Simulation summary

With LAK, we obtain for CoTiSi [P-62m] a DOS near E_F (about ±0.4 eV) of 0.593 states/eV per atom.
With LDA, we obtain for filled skutterudite SnCo4Sb12 a DOS near E_F (about ±0.4 eV) of 0.350 states/eV per atom.
With r²SCAN, we obtain for a Pt-for-Ir substitution in A15 IrV3 (1/8 substitution) a DOS near E_F (about ±0.4 eV) of 0.768 states/eV per atom.
With PBEsol, we obtain for an Al-for-Ga substitution in GaZnZr4 [I422] (1/4 substitution) a DOS near E_F (about ±0.4 eV) of 0.964 states/eV per atom.
With HSE06, we obtain for neutral antisite Sn on the Te sublattice (site 2 of 2) in SnSTe [C2] (supercell of 24 atoms) (remark: doubtful: the average over energy may be far from the value at the Fermi level itself, and can even change the other way) a DOS near E_F (about ±0.4 eV) of 0.110 states/eV per atom.
With HSE06, we obtain for a Hf-for-Ti substitution (next to 12 Nb and 2 Ti) in Nb13Ti3 [Amm2] (1/6 substitution) a DOS near E_F (about ±0.4 eV) of 1.155 states/eV per atom.
Calculations on Nb3AsTe3 [P63/m] with PBEsol yield a DOS near E_F (about ±0.4 eV) of 0.436 states/eV per atom.
With PBEsol, we obtain for a Nb-for-Hf substitution in Cu4HfSc5 [P4/mmm] (1/4 substitution) a DOS near E_F (about ±0.4 eV) of 0.915 states/eV per atom.
Calculations on a Pb-for-In substitution in InPt3 [C2/m] (1/8 substitution) with PBEsol yield a DOS near E_F (about ±0.4 eV) of 0.646 states/eV per atom.
Calculations on a neutral Ag vacancy defect in AgMo7 [P4/mmm] (supercell of 32 atoms) with r²SCAN yield a DOS near E_F (about ±0.4 eV) of 0.825 states/eV per atom.
Calculations on SnCu8Ge [P422] with WC yield a DOS near E_F (about ±0.4 eV) of 0.308 states/eV per atom.
With r²SCAN, we obtain for FeNiRh4S8 [F-43m] a DOS near E_F (about ±0.4 eV) of 0.540 states/eV per atom and a formation energy referenced to the Fd-3m phases of FeRh2S4 and NiRh2S4 of -7.526 meV/atom.
Calculations on Sn2TiS2TeSe3 [Cm] with r2SCAN+D3(BJ) yield a DOS near E_F (about ±0.4 eV) of 0.200 states/eV per atom.
With PBEsol, we obtain for ZrTi6Si4 [R-3m] a DOS near E_F (about ±0.4 eV) of 0.969 states/eV per atom.
Calculations on a Cr-for-Co substitution in Sn2Co [I4/mcm] (1/8 substitution) with r²SCAN (remark: doubtful: the cells may be in different spin or electronic states, so their differences needn't come from the stated change) yield a DOS near E_F (about ±0.4 eV) of 0.462 states/eV per atom.
With r2SCAN+SOC, we obtain for Ti2GaN [P63/mmc] a DOS near E_F (about ±0.4 eV) of 0.416 states/eV per atom.